First-principles data

At the r2SCAN+rVV10 level, the oxygen vacancy near the interface between amorphous Al2O3 and ZnO(11-20) (0.5 Å into the amorphous Al2O3 from interface 1, total charge 0, reaction: the O vacancy + H2 → 2 H on its cations) (remark: one path at one site in one model; the products have a lower arrangement; not checked against measurements) shows an EFS relative to neutral site + H2(g) of -0.29 eV.